First-principles data

With r²SCAN, we obtain for W5Mo4 [I4/mmm] a magnetic moment of 0.00 μB/atom.

With r2SCAN+rVV10, we obtain for aragonite CaCO3 [Pnma] a magnetic moment of 0.00 μB/atom.

Calculations on Ca7PdPt24O48 [Cmmm] with GGA-PBEsol yield a magnetic moment of 0.00 μB/atom.

Calculations on CsSbSe2 [P-1] with r2SCAN+rVV10 yield a magnetic moment of 0.00 μB/atom.